Compound	Space group	System	Theory	Remark	Result
(5 5 11)_1/(1 1 13)_2 asymmetrical tilt boundary (Σ = 9, [1$\bar{1}$0] axis) in f.c.c. aluminum	-	-	r2SCAN meta-GGA	this method missed its lab check; may depend on the cell's size	grain boundary energy per unit area 0.524 J/m^2; interface excess volume per area 0.27 angstrom
CH$_3$NHCH/W(110) adsorption system	-	-	rev-vdW-DF2	-	smallest bond length between C of the adsorbate and W of the surface 2.13 angstrom; smallest bond length between N of the adsorbate and W of the surface 2.22 angstrom; maximum C-H bond length within the adsorbate 1.14 angstrom; maximum C-N bond length within the adsorbate 1.48 angstrom; N–H bond length in the adsorbate 1.02 angstrom
alpha-quartz SiO$_2$	P3$_2$21	Fe interstitial, charge +1, spin 3/2, about C2 symmetry, nucleus: O with 2 Si at 1.65 Å and 1 Fe at 2.11 Å, 2.11 Å from the atom with the most spin, mean of 2 alike	r2SCAN on HSE06 geometries	in a test radical the isotropic part was over 25% off the all-electron value	¹⁷O isotropic hyperfine coupling constant -6.96 MHz; anisotropic part b of the ¹⁷O hyperfine interaction (A∥ = a$_{iso}$ + 2b) -1.31 MHz
gaseous SiHF2I	-	name: difluoroiodosilane	ωB97M-V without VV10//ωB97X-D3(BJ)	not checked against measurements	rotationally averaged electronic polarisability in the static limit 8.60 Å³
monoclinic HfO$_2$	-	C interstitial, net spin 1 μB at charge +3 and 0 μB at charge +2, in a metastable form at charge +2	DD-r2SCAN	one charge is never the lowest (negative U); the host also self-traps holes; such barriers missed their lab check, and real ones can be far lower	E$_b$,p (classical, CC diagram, q = +2 before capture) 0.14 eV; hole capture barrier from Marcus theory (initial charge state +2) 0.11 eV
C interstitial in a stack of monoclinic HfO$_2$(001) between two Ti$_3$AlC(001) electrodes	-	in the electrode's outer plane at interface 1, 7.5×10¹³ per cm²	HSE06 hybrid DFT	one site in one model; run without spin; not checked against measurements	formation energy at the electrode's Fermi level (against graphite) -1.28 eV
InGaZnO4	P2/m	Ag on Ga's site, with its cations ordered, net spin 0 μB at charge 0 and 1 μB at charge -1	r2SCAN + one-dimensional multiphonon theory with HSE06 coupling	other routes probably dominate; such values missed their lab check badly, and real capture can be far faster	direct multiphonon hole capture cross-section at 300 K, charge state -1 6.4e-17 cm²
polar orthorhombic (Pca21) HfO2 with Ti on 6.25% of the cation sites	-	(111) film at -2% biaxial strain, one quasi-random Hf30Ti2O64 cell, single domain, axis 1 the long one and 3 along the polarization as counted from fluorite	r2SCAN+rVV10	not checked against measurements	elastic modulus C11 455 GPa; elastic modulus C22 430 GPa; elastic modulus C33 406 GPa; elastic modulus C23 142 GPa; elastic modulus C13 138 GPa; elastic modulus C12 185 GPa
gas-phase reaction GaH3(NCMe) → GaH3 + MeCN	-	NCMe: acetonitrile	a collision-limit estimate on PBE0-D3(BJ)	not checked against measurements	upper-limit estimate of log10(k$_∞$ / s⁻¹) at T = 200 °C 9.8; upper-limit estimate of log10(k$_∞$ / s⁻¹) at T = 300 °C 10.9; upper-limit estimate of log10(k$_∞$ / s⁻¹) at T = 400 °C 11.7
gaseous Pd(hfac)2⁺	-	doublet, cation of: bis(hexafluoroacetylacetonato)palladium	ωB97X-D3(BJ)	-	vibrational zero-point energy 3.700 eV
Al(CH$_3$CH(CH$_2$)CH$_3$)3Cl* → Al(CH$_3$CH(CH$_2$)CH$_3$)3* + Cl* on the Al-terminated Al$_3$Ti(110) surface	-	-	harmonic transition-state theory on r2SCAN+rVV10//rev-vdW-DF2	the same calculation in rev-vdW-DF2 missed its lab check on barriers; only an estimate, as no saddle converged	log10 of the forward rate coefficient in s⁻¹ at 200 °C 7.1; log10 of the forward rate coefficient in s⁻¹ at 300 °C 8.2; log10 of the forward rate coefficient in s⁻¹ at 400 °C 8.9; log10 of the backward rate constant in site⁻¹ s⁻¹ at 300 °C and unit coverages 9.1
bilayer of WSSe (S-W-Se from the bottom) on WSSe (Se-W-S from the bottom) midway between AbA BcB and AbA CaC stacking	-	sites lettered from the bottom, anions in capitals, in an applied vertical field D/ε0, positive upward, atoms held fixed	rev-vdW-DF2	not checked against measurements	ΔE relative to AbA BcB stacking at 2 V/nm 16.06 meV per unit cell